Simulation summary

* amorphous Tb0.9B0.1O1.5 deposited on 4H-SiC: r2SCAN meta-GGA (remark: a learned potential made the glass) insulator density 7.542 g/cm³, insulator's optical permittivity 3.738